DFT results

Q: What does transition-state theory on optB88-vdW//r2SCAN+rVV10 give for the reaction MoCl5 → MoCl4* + Cl* at a full inhibitor layer of 2,2,6,6-tetramethyl-3,5-heptanedione (enol) (bound by Hthd → C11H19O2* + ½ H2; 1.3 per nm²), less one molecule per cell, on clean Mo(110) (1.54 nm² supercell, gas pressure 10 Pa) (remark: not checked against measurements; an upper limit; with estimated vibrations)?
A: The log10 of the reaction probability at 400 °C is 0.0.

Q: What does transition-state theory on r2SCAN+rVV10 give for the reaction [C4H10O3P]* + Ru(PhEt)(Et-chd) → [C4H10O3P]Ru(PhEt)* + Et-chd (Ru(PhEt)(Et-chd) = (1-ethyl-1,4-cyclohexadiene)(ethylbenzene)ruthenium) at a full inhibitor layer of butylphosphonic acid (bound by BuPO3H2 → PC4H10O3* + ½ H2; 5.6 per nm²) on clean TiN(100) surface (1.78 nm² supercell, gas pressure 10 Pa) (remark: not checked against measurements; from a constrained structure, not a true saddle; with estimated vibrations)?
A: The log10 of the reaction probability at 250 °C is -86.9.